DFT results

low-cristobalite SiO2(101) with 4.9 NH2 per square nanometre, etch step (*O)2SiF2 + HCl(g) → (*O)SiClF2 + *OH (HCl breaking the Si-O back bond; once the site has reacted with 1 HF), 1.63 nm² supercell
functional: rev-vdW-DF2//r²SCAN+rVV10
remark: r2SCAN+rVV10 missed its lab check on barriers; a proton is already shared or passed in the adsorbed state; the surface is metastable, as it has a lower form
activation barrier relative to the adsorbed reactants: 1.56 eV
ΔE‡_overall (maximum of E_j − E_i with state j after state i): 1.56 eV